First-principles data

| Crystal | Symmetry | Case | Theory | Remark | Result |
|---|---|---|---|---|---|
| tetragonal BaCa4Pd5 | P4/mmm | point defect Au_Pd (13-fold site), 1 out of 20 | r2SCAN | - | mean density of states in a window of roughly ±0.4 eV centred on EF 0.302 states/eV per atom |
| hexagonal LiAuC2 | P-6m2 | - | PBEsol | doubtful: two programs disagree under PBEsol | formation energy from the elements 0.29 eV per atom |
| tetragonal CeTeCl(100) | P4/nmm | 4.4 Å thick layer | r2SCAN | - | highest spin moment of any atom 0.960 μB |
| monoclinic Ag2Ga2SSe3(100) | C2 | 5.4 Å thick layer | HSE06 | - | calculated lowest direct bandgap 2.603 eV |
| tetragonal Ir3Ga2Al(101) | P4/mmm | 8.6 Å thick layer | PBEsol | - | mean density of states in a window of roughly ±0.2 eV centred on EF 0.350 states/eV per atom |
| hexagonal Hf3Ir3GaGe2(10-10) | P-62m | 22.5 Å thick layer | HSE06 | doubtful: it includes the strain energy of another functional's geometry | surface energy per unit area 2.72 J/m^2 |
| Mg6PtAg2 | P-3m1 | (10-11) surface, 3.7 Å film | WC | - | work function φ 2.79 eV |
| orthorhombic SrAg2S2 | Fddd | point defect K_Sr, 1 out of 6 | r2SCAN | - | substitution energy 3.20 eV |
| cubic KAg3ZrS4 | P-43m | - | MS-PBEl | - | formation energy from the elements -0.79 eV per atom |
| tetragonal GaAl4As3Sb2(100) | I-4m2 | 8.3 Å thick layer | HISS | - | conduction band minimum below the vacuum level 3.95 eV |
| tetragonal ZrTa5Nb4(110) | P4/mmm | 9.3 Å thick layer | LDA | - | calculated Eg 0.00 eV |
| CaNi2P4 | Fddd | (100) surface, 3.8 Å film | HISS | doubtful: it includes the strain energy of another functional's geometry | surface energy per unit area 0.82 J/m^2 |
| orthorhombic SrCa2As2P | Amm2 | - | vdW-DF-cx | doubtful: it includes the strain energy of another functional's geometry | formation energy referenced to the P-62m phases of Ca3As2P and Sr3As2P 11.97 meV/atom |
| Mo3Cr2N5 | P-6m2 | neutral C interstitial, 40-atom cell, from the pure elements | LDA | doubtful: it includes the strain energy of another functional's geometry | formation enthalpy 3.73 eV |
| tetragonal Pd2AgCu3(101) | P4/mmm | 5.7 Å thick layer | r2SCAN | - | surface energy per unit area 1.65 J/m^2 |
| orthorhombic manganese monosulfide | Cmc21 | point defect N_S, 1 out of 16 | PBEsol | - | lattice constant a 3.525 Å; lattice parameter b 6.175 Å; c-axis length 5.983 Å; average nearest-neighbor distance at the 4-coordinate dopant site 1.873 Å; volumetric strain based on volume per atom -15.72 % |
| orthorhombic InAl7As8 | Pmm2 | - | HSE06 | - | calculated largest energy gap near the Fermi level 2.005 eV; calculated HOMO-LUMO gap 2.005 eV |
| Cu3Au-type Pt3Sn | - | point defect Zn_Sn, 25% Zn doping | optB88-vdW | - | mean density of states in a window of roughly ±0.4 eV centred on EF 0.535 states/eV per atom |
| Ni4Zn | - | slab model of the (110) surface, parent-cubic {210} orientation, thickness of about 12 Å, with replacement of the outermost nickel by platinum | HISS | - | mean density of states in a window of roughly ±0.2 eV centred on EF 0.217 states/eV per atom; DOS spin polarization near EF 7.97 %; highest spin moment of any atom 0.941 μB |
| rhombohedral SrNi2Ge(11-20) | R-3m | 8.2 Å thick layer | OFR2 | doubtful: it includes the strain energy of another functional's geometry | surface energy per unit area 1.26 J/m^2 |
| orthorhombic Sr2Au3Al | Pmm2 | - | r2SCAN | - | mean density of states in a window of roughly ±0.4 eV centred on EF 0.515 states/eV per atom; G_Hill 17.48 GPa; Hill-averaged Young's modulus 47.41 GPa; Poisson's ratio (Voigt–Reuss–Hill average) 0.356; longitudinal acoustic velocity (polycrystalline average) 3.012 km s⁻¹; aggregate shear-wave velocity VS 1.425 km s⁻¹ |
| hexagonal In2SeS | P-6m2 | - | r²SCAN+rVV10 | doubtful: it includes the strain energy of another functional's geometry | formation energy from the elements -0.69 eV per atom |
| TiO | P-62m | Ag substituting for Ti (3-fold site), 1 in 18 | HSE03 | - | mean density of states in a window of roughly ±0.4 eV centred on EF 0.204 states/eV per atom |
| rhombohedral Mg3TiRh4(10-10) | R-3m | 6.3 Å thick layer | PBEsol | - | surface energy per unit area 2.12 J/m^2 |